Computed values

When interstitial F at the coincidence interface of Si-terminated NiSi2(111) with Ta-terminated WC-type TaN(0001) (one solute atom per 0.88 nm², matched at 7:12 surface cells, rotated by 10.9°, TaN strained by -1% and -1%) is calculated with r2SCAN (remark: not checked against measurements; an idealized interface, with no sites tried inside the TaN), the segregation energy from an interstitial site in bulk NiSi2 (negative if bound) (most stable site) is -1.90 eV. When interstitial F at the Σ3 (111)[1-10] STGB in fluorite NiSi₂ (solute coverage of one atom per 0.88 nm²) is calculated with r2SCAN (remark: not checked against measurements), the segregation energy from an interstitial site in bulk NiSi2 (negative if bound) (most stable site) is -1.64 eV. We ran RPBE on fluorine incorporated interstitially at the coincidence phase boundary between (111)-oriented NiSi₂ and (111)-oriented cubic (3C) SiC with each terminated by Si (one impurity atom per 1.13 nm², near-coincidence match of 9:13 surface cells, in-plane rotation 13.9°, misfit accommodated by straining SiC 2.9% and 2.9%) (remark: not checked against measurements; an idealized interface, with no sites tried inside the SiC) and found that its segregation energy from an interstitial site in bulk NiSi2 (negative if bound) (most stable site) is -2.22 eV.